Computed values

Within r²SCAN, a substitutional Ni impurity at the Mn site (Ni_Mn) in ZnMn (space group Pm-3m) (with 25% nickel) is found to have a density of electronic states g(E) within roughly 0.4 eV on either side of the Fermi level of 0.508 states/eV per atom, a spin polarization P close to the Fermi level of -26.44 %, a total magnetization of the cell of 10.29 μ_B and a highest spin magnetic moment among all atomic sites of 3.546 μ_B.